Simulation summary

crystal; case; theory; remark; result
Si-N bond breaking by H2O (HF-assisted, aqueous, Si3N4 cluster model Si(NH2)3-NH2); plus 3 explicit H2O, etchant conc. 1 M, proceeding associatively; ωB97M-V/SMD//B3LYP-D4; this method missed its lab check; "Gibbs energy of the reactant complex relative to the separated reactants (25 °C) 0.8 kJ/mol; Gibbs energy of the first transition state relative to the separated reactants (Si-O forms, 25 °C) 19.4 kJ/mol; Gibbs energy of the first intermediate relative to the separated reactants (adduct, 25 °C) -8.6 kJ/mol; Gibbs energy of the second intermediate relative to the separated reactants (adduct, 25 °C) -5.6 kJ/mol; Gibbs energy of the second transition state relative to the separated reactants (2 H transfers, 25 °C) 8.6 kJ/mol; Gibbs energy of the third intermediate relative to the separated reactants (adduct, 25 °C) -6.9 kJ/mol"
aqueous-phase Al–O bond scission in the Al2O3 cluster model Al(OH)2(H2O)-OAl(OH)2(H2O) by CH3COOH; 1 M etchant, 3 more waters treated explicitly, bond from the metal to the incoming group forms first; PBE0-D3(BJ)/SMD//B3LYP-D4; "this method missed its lab check; includes the metal's uptake of water; the metal may hold too few waters; forms with a further bridge, which can be much lower, were left out"; "Gibbs energy of the reactant complex relative to the separated reactants (25 °C) -16.4 kJ/mol; Gibbs energy of the first transition state relative to the separated reactants (Al-O forms and H transfer, 25 °C) 12.3 kJ/mol; Gibbs energy of the intermediate relative to the separated reactants (with the bond whole and a new group other than water on the metal, 25 °C) -35.7 kJ/mol; Gibbs energy of the second transition state relative to the separated reactants (Al-O breaks, 25 °C) 13.7 kJ/mol; Gibbs energy of the product complex relative to the separated reactants (25 °C) -16.9 kJ/mol"
the aqueous cleavage of the Si-Si bond of Si(OH)3-SiH3 (a cluster model of silicon) by F⁻; no further explicit waters, etchant at 1 mol/L, associative path; LC-ωPBE-D3(BJ)/SMD//B3LYP-D4; "this method missed its lab check; with so few waters the separated reactants lie too high, so the etchant seems too reactive"; "Gibbs energy of the reactant complex relative to the separated reactants (25 °C) -38.9 kJ/mol; Gibbs energy of the first transition state relative to the separated reactants (Si-F forms, 25 °C) -15.6 kJ/mol; Gibbs energy of the first intermediate relative to the separated reactants (adduct, 25 °C) -40.2 kJ/mol; Gibbs energy of the second transition state relative to the separated reactants (Si-Si breaks, 25 °C) -16.9 kJ/mol; Gibbs energy of the second intermediate relative to the separated reactants (with the bond broken and a new group on the center, 25 °C) -28.5 kJ/mol; Gibbs energy of the third transition state relative to the separated reactants (H transfer, 25 °C) -30.9 kJ/mol"
the aqueous cleavage of the Si-O bond of Si(OH)2F-OSiH3 (a cluster model of SiO2) by acid hydrolysis with H3O⁺; 4 further explicit waters, etchant at 1 mol/L, associative path; PBE0-D3(BJ)/SMD//B3LYP-D4; "this method missed its lab check; probably too high, as the hydronium must stay beside the bond"; "Gibbs energy of the reactant complex relative to the separated reactants (25 °C) 12.3 kJ/mol; Gibbs energy of the first transition state relative to the separated reactants (Si-O forms, 25 °C) 54.5 kJ/mol; Gibbs energy of the first intermediate relative to the separated reactants (adduct, 25 °C) 45.1 kJ/mol; Gibbs energy of the second intermediate relative to the separated reactants (adduct, 25 °C) 63.6 kJ/mol; Gibbs energy of the third transition state relative to the separated reactants (H transfer, 25 °C) 68.7 kJ/mol; Gibbs energy of the third intermediate relative to the separated reactants (adduct, 25 °C) 64.7 kJ/mol"
hydrolysis of the Ga–Sb bond in the GaSb cluster model GaCl2(H2O)-SbH2 by H2O in aqueous solution; hydrolysis in pure water, 3 additional explicit water molecules; PBE0-D3(BJ)/SMD//B3LYP-D4; "this method missed its lab check; includes the metal's uptake of water; the metal may hold too few waters"; "Gibbs energy of the reactant complex relative to the separated reactants (25 °C) -10.1 kJ/mol; Gibbs energy of the first transition state relative to the separated reactants (H transfer, 25 °C) 78.9 kJ/mol; Gibbs energy of the intermediate relative to the separated reactants (with the bond whole and no new group other than water on the metal, 25 °C) 58.6 kJ/mol; Gibbs energy of the second transition state relative to the separated reactants (Ga-Sb breaks, 25 °C) 71.4 kJ/mol; Gibbs energy of the product complex relative to the separated reactants (25 °C) 16.2 kJ/mol"
aqueous-phase scission of the silicon–oxygen bond in Si(OSiH3)2(OCH3)-OSiH3 (a molecular model for SiO2) by the OH⁻ ion; plus 3 explicit H2O, etchant conc. 1 M, proceeding associatively; ωB97M-V/SMD//B3LYP-D4; this method missed its lab check; "Gibbs energy of the reactant complex relative to the separated reactants (25 °C) 36.5 kJ/mol; Gibbs energy of the first transition state relative to the separated reactants (Si-O forms, 25 °C) 52.6 kJ/mol; Gibbs energy of the intermediate relative to the separated reactants (adduct, 25 °C) -1.0 kJ/mol; Gibbs energy of the second transition state relative to the separated reactants (Si-O breaks, 25 °C) 26.5 kJ/mol; Gibbs energy of the product complex relative to the separated reactants (25 °C) -11.9 kJ/mol"
aqueous cleavage of the Ge-O bond of GeH2(GeH3)-OH (a cluster model of germanium) by HF2⁻; plus 3 explicit H2O, etchant conc. 1 M, proceeding associatively; ωB97M-V/C-PCM//B3LYP-D4; this method missed its lab check; "Gibbs energy of the reactant complex relative to the separated reactants (25 °C) 23.1 kJ/mol; Gibbs energy of the intermediate relative to the separated reactants (adduct, 25 °C) 25.9 kJ/mol; Gibbs energy of the product complex relative to the separated reactants (25 °C) 9.3 kJ/mol"
aqueous cleavage of the B-O bond of [B(OH)3-OSiH3]⁻ (a cluster model of borosilicate glass) by water; 3 further explicit waters, in pure water, dissociative path; ωB97M-V/SMD//B3LYP-D4; this method missed its lab check; "Gibbs energy of the reactant complex relative to the separated reactants (25 °C) 4.2 kJ/mol; Gibbs energy of the first transition state relative to the separated reactants (B-O breaks, 25 °C) 39.4 kJ/mol; Gibbs energy of the intermediate relative to the separated reactants (with the bond broken and nothing in its place, 25 °C) 9.0 kJ/mol; Gibbs energy of the second transition state relative to the separated reactants (B-O forms, 25 °C) 41.7 kJ/mol; Gibbs energy of the product complex relative to the separated reactants (25 °C) 16.0 kJ/mol"
rupture of the Si–N linkage upon OH⁻ attack on Si(NH2)2(OH)–N(SiH3)2 (a molecular model of silicon nitride) in aqueous media; plus 3 explicit H2O, etchant conc. 1 M, proceeding associatively; PBE0-D3(BJ)/SMD//B3LYP-D4; this method missed its lab check; "Gibbs energy of the reactant complex relative to the separated reactants (25 °C) -10.3 kJ/mol; Gibbs energy of the first transition state relative to the separated reactants (Si-O forms, 25 °C) 54.4 kJ/mol; Gibbs energy of the intermediate relative to the separated reactants (adduct, 25 °C) 26.8 kJ/mol; Gibbs energy of the second transition state relative to the separated reactants (Si-N breaks, 25 °C) 50.0 kJ/mol; Gibbs energy of the product complex relative to the separated reactants (25 °C) -23.7 kJ/mol"
aqueous cleavage of the Hf-N bond of Hf(NH2)3-NHHf(NH2)3 (a cluster model of a nitrogen-rich nitride of Hf) by F⁻; 1 M etchant, 3 more waters treated explicitly, bond from the metal to the incoming group forms first; r2SCAN-D4/SMD//B3LYP-D4; "this method missed its lab check; includes the metal's uptake of water; the metal may hold too few waters; forms with a further bridge, which can be much lower, were left out"; "Gibbs energy of the reactant complex relative to the separated reactants (25 °C) -255.7 kJ/mol; Gibbs energy of the first transition state relative to the separated reactants (Hf-F forms, 25 °C) -232.8 kJ/mol; Gibbs energy of the intermediate relative to the separated reactants (with the bond whole and a new group other than water on the metal, 25 °C) -294.9 kJ/mol; Gibbs energy of the second transition state relative to the separated reactants (Hf-N breaks, 25 °C) -261.2 kJ/mol; Gibbs energy of the product complex relative to the separated reactants (25 °C) -293.7 kJ/mol"
oxidative attack of HO2⁻ on the Ge–H bond of the germanium model cluster GeH(GeH3)2-H in water; microsolvated by 2 additional waters, 1 mol/L etchant, concerted oxidation; r2SCAN-D4/SMD//B3LYP-D4; this method missed its lab check; "Gibbs energy of the reactant complex relative to the separated reactants (25 °C) 26.8 kJ/mol; Gibbs energy of the transition state relative to the separated reactants (Ge-O forms, H-O forms, Ge-H breaks and O-O breaks, 25 °C) 83.2 kJ/mol; Gibbs energy of the product complex relative to the separated reactants (25 °C) -335.8 kJ/mol"
OH⁻-mediated Zr–O bond cleavage in the Zr(OH)3-OSi(OH)3 cluster model of zirconium silicate in aqueous solution; with 3 extra water molecules treated explicitly, 1 mol L⁻¹ etchant, via hydrolysis; PBE0-D3(BJ)/SMD//B3LYP-D4; "this method missed its lab check; includes the metal's uptake of water; the metal may hold too few waters; forms with a further bridge, which can be much lower, were left out"; "Gibbs energy of the reactant complex relative to the separated reactants (25 °C) -61.8 kJ/mol; Gibbs energy of the transition state relative to the separated reactants (Zr-O breaks, 25 °C) -22.8 kJ/mol; Gibbs energy of the product complex relative to the separated reactants (25 °C) -42.0 kJ/mol"
cleavage of the Si–O bond in Si(OCH3)2(CH2CH2CH3)-OCH3 by aqueous OH⁻; plus 3 explicit H2O, etchant conc. 1 M, proceeding associatively; r2SCAN-D4/SMD//B3LYP-D4; this method missed its lab check; "Gibbs energy of the reactant complex relative to the separated reactants (25 °C) 33.6 kJ/mol; Gibbs energy of the first transition state relative to the separated reactants (Si-O forms, 25 °C) 78.0 kJ/mol; Gibbs energy of the intermediate relative to the separated reactants (adduct, 25 °C) 32.6 kJ/mol; Gibbs energy of the second transition state relative to the separated reactants (Si-O breaks and H transfer, 25 °C) 53.1 kJ/mol; Gibbs energy of the product complex relative to the separated reactants (25 °C) -8.2 kJ/mol"
oxidation of the Ge–Si bond in Ge(OSiH3)2(SiH3)-SiH3 (a cluster model of native-oxide-covered SiGe) by aqueous H2O2; stepwise oxidative pathway, 1 M etchant, 3 added explicit waters; r2SCAN-D4/SMD//B3LYP-D4; this method missed its lab check; "Gibbs energy of the reactant complex relative to the separated reactants (25 °C) 18.6 kJ/mol; Gibbs energy of the first transition state relative to the separated reactants (Si-O forms, Ge-Si breaks and H transfer, 25 °C) 76.4 kJ/mol; Gibbs energy of the intermediate relative to the separated reactants (with the bond broken and nothing in its place, 25 °C) 50.2 kJ/mol; Gibbs energy of the second transition state relative to the separated reactants (Ge-O forms, O-O breaks and 2 H transfers, 25 °C) 73.8 kJ/mol; Gibbs energy of the product complex relative to the separated reactants (25 °C) -422.5 kJ/mol"
Si-O bond-breaking step in the acid hydrolysis of borosilicate glass by aqueous H3O⁺ (cluster model SiF3-OB(OH)2); plus 3 explicit H2O, etchant conc. 1 M, proceeding associatively; LC-ωPBE-D3(BJ)/SMD//B3LYP-D4; "this method missed its lab check; probably too high, as the hydronium must stay beside the bond"; "Gibbs energy of the reactant complex relative to the separated reactants (25 °C) 39.1 kJ/mol; Gibbs energy of the first intermediate relative to the separated reactants (adduct, 25 °C) 42.1 kJ/mol; Gibbs energy of the second transition state relative to the separated reactants (Si-O forms, 25 °C) 68.9 kJ/mol; Gibbs energy of the second intermediate relative to the separated reactants (adduct, 25 °C) 52.1 kJ/mol; Gibbs energy of the third intermediate relative to the separated reactants (adduct, 25 °C) 50.6 kJ/mol; Gibbs energy of the fourth transition state relative to the separated reactants (Si-O breaks and H transfer, 25 °C) 63.8 kJ/mol"
NH3 attack on a SiF3-OSiH3 cluster representing SiO2 with Si–O bond rupture in aqueous medium; plus 3 explicit H2O, etchant conc. 1 M, proceeding associatively; PBE0-D3(BJ)/SMD//B3LYP-D4; this method missed its lab check; "Gibbs energy of the reactant complex relative to the separated reactants (25 °C) 33.9 kJ/mol; Gibbs energy of the first intermediate relative to the separated reactants (adduct, 25 °C) 9.5 kJ/mol; Gibbs energy of the second transition state relative to the separated reactants (Si-N forms, 25 °C) 42.6 kJ/mol; Gibbs energy of the second intermediate relative to the separated reactants (adduct, 25 °C) -7.1 kJ/mol; Gibbs energy of the third transition state relative to the separated reactants (2 H transfers, 25 °C) 19.1 kJ/mol; Gibbs energy of the third intermediate relative to the separated reactants (adduct, 25 °C) 12.0 kJ/mol"
the aqueous cleavage of the Si-N bond of Si(OH)3-NHSi(OH)3 (a cluster model of silicon nitride) by OH⁻; 3 further explicit waters, etchant at 1 mol/L, associative path; ωB97M-V/C-PCM//B3LYP-D4; this method missed its lab check; "Gibbs energy of the reactant complex relative to the separated reactants (25 °C) -22.2 kJ/mol; Gibbs energy of the first transition state relative to the separated reactants (Si-O forms and H transfer, 25 °C) 26.2 kJ/mol; Gibbs energy of the first intermediate relative to the separated reactants (adduct, 25 °C) -4.2 kJ/mol; Gibbs energy of the second transition state relative to the separated reactants (H transfer, 25 °C) 24.8 kJ/mol; Gibbs energy of the second intermediate relative to the separated reactants (adduct, 25 °C) -14.6 kJ/mol; Gibbs energy of the third transition state relative to the separated reactants (Si-N breaks, 25 °C) -15.3 kJ/mol"
aqueous-phase reaction of H3PO4 with Si(OH)3-SiH3 (Si cluster model) that breaks the Si-Si bond; plus 3 explicit H2O, etchant conc. 1 M, proceeding associatively; ωB97M-V/C-PCM//B3LYP-D4; this method missed its lab check; "Gibbs energy of the reactant complex relative to the separated reactants (25 °C) 10.5 kJ/mol; Gibbs energy of the intermediate relative to the separated reactants (adduct, 25 °C) 59.6 kJ/mol; Gibbs energy of the second transition state relative to the separated reactants (Si-Si breaks and 3 H transfers, 25 °C) 101.4 kJ/mol; Gibbs energy of the product complex relative to the separated reactants (25 °C) -101.5 kJ/mol"
hydrolysis of the Si–N bond in the SiCN cluster model Si(OH)3-N(CH3)2 by H2O in aqueous solution; associative reaction in pure water with 3 more waters included explicitly; ωB97M-V/SMD//B3LYP-D4; this method missed its lab check; "Gibbs energy of the reactant complex relative to the separated reactants (25 °C) 1.2 kJ/mol; Gibbs energy of the first transition state relative to the separated reactants (Si-O forms and 2 H transfers, 25 °C) 49.0 kJ/mol; Gibbs energy of the intermediate relative to the separated reactants (adduct, 25 °C) -19.1 kJ/mol; Gibbs energy of the second transition state relative to the separated reactants (Si-N breaks and H transfer, 25 °C) -2.5 kJ/mol; Gibbs energy of the product complex relative to the separated reactants (25 °C) -54.2 kJ/mol"
the aqueous cleavage of the Si-O bond of Si(OH)3-OSiH3 (a cluster model of SiO2) by HF2⁻; 3 further explicit waters, etchant at 1 mol/L, associative path; DLPNO-CCSD(T)/CBS//B3LYP-D4 plus ωB97M-V/SMD solvation; this method missed its lab check; "Gibbs energy of the reactant complex relative to the separated reactants (25 °C) 26.3 kJ/mol; Gibbs energy of the first transition state relative to the separated reactants (Si-F forms and H transfer, 25 °C) 54.0 kJ/mol; Gibbs energy of the intermediate relative to the separated reactants (adduct, 25 °C) 32.5 kJ/mol; Gibbs energy of the second transition state relative to the separated reactants (Si-O breaks and H transfer, 25 °C) 43.7 kJ/mol; Gibbs energy of the product complex relative to the separated reactants (25 °C) 8.6 kJ/mol"
aqueous-phase reaction of HO2⁻ with the silicon cluster model Si(SiH3)F2-SiH3 that breaks the Si–Si bond but not the O–O bond; plus 3 explicit H2O, etchant conc. 1 M, proceeding associatively; DLPNO-CCSD(T)/CBS//B3LYP-D4 plus ωB97M-V/SMD solvation; this method missed its lab check; "Gibbs energy of the reactant complex relative to the separated reactants (25 °C) 25.1 kJ/mol; Gibbs energy of the intermediate relative to the separated reactants (adduct, 25 °C) -43.9 kJ/mol; Gibbs energy of the second transition state relative to the separated reactants (Si-O forms, Si-Si breaks and H transfer, 25 °C) 21.7 kJ/mol; Gibbs energy of the product complex relative to the separated reactants (25 °C) -149.9 kJ/mol"
aqueous cleavage of the Zn-O bond of Zn(OH)(H2O)2-OGa(OH)2(H2O) (a cluster model of an oxide of In, Ga, Zn or Sn, such as IGZO or ITO) by oxalic acid; 1 M etchant, 3 more waters treated explicitly, bond from the metal to the incoming group forms first; ωB97M-V/C-PCM//B3LYP-D4; "this method missed its lab check; includes the metal's uptake of water; the metal may hold too few waters; forms with a further bridge, which can be much lower, were left out"; "Gibbs energy of the reactant complex relative to the separated reactants (25 °C) -34.8 kJ/mol; Gibbs energy of the first transition state relative to the separated reactants (Zn-O forms, 25 °C) -25.1 kJ/mol; Gibbs energy of the first intermediate relative to the separated reactants (with the bond whole and a new group other than water on the metal, 25 °C) -57.8 kJ/mol; Gibbs energy of the second transition state relative to the separated reactants (Zn-O forms, 25 °C) -46.7 kJ/mol; Gibbs energy of the second intermediate relative to the separated reactants (with the bond whole and a new group other than water on the metal, 25 °C) -67.1 kJ/mol; Gibbs energy of the third intermediate relative to the separated reactants (with the bond whole and a new group other than water on the metal, 25 °C) -67.5 kJ/mol"
aqueous cleavage of the Si-O bond of Si(OH)2(O⁻)-OSiH3 (a cluster model of SiO2 in an alkali) by F⁻; plus 3 explicit H2O, etchant conc. 1 M, proceeding associatively; ωB97M-V/SMD//B3LYP-D4; "this method missed its lab check; continuum solvation is poor at so high a charge"; "Gibbs energy of the reactant complex relative to the separated reactants (25 °C) 14.2 kJ/mol; Gibbs energy of the first transition state relative to the separated reactants (Si-F forms, 25 °C) 57.1 kJ/mol; Gibbs energy of the intermediate relative to the separated reactants (adduct, 25 °C) 48.4 kJ/mol; Gibbs energy of the second transition state relative to the separated reactants (Si-O breaks, 25 °C) 57.5 kJ/mol; Gibbs energy of the product complex relative to the separated reactants (25 °C) 25.8 kJ/mol"
silicon–fluorine bond hydrolysis in Si(OH)3-F by liquid water; associative reaction in pure water with 3 more waters included explicitly; ωB97M-V/SMD//B3LYP-D4; this method missed its lab check; "Gibbs energy of the reactant complex relative to the separated reactants (25 °C) 8.8 kJ/mol; Gibbs energy of the first transition state relative to the separated reactants (Si-O forms and 2 H transfers, 25 °C) 60.7 kJ/mol; Gibbs energy of the intermediate relative to the separated reactants (adduct, 25 °C) 47.2 kJ/mol; Gibbs energy of the second transition state relative to the separated reactants (Si-F breaks, 25 °C) 76.1 kJ/mol; Gibbs energy of the product complex relative to the separated reactants (25 °C) 28.6 kJ/mol"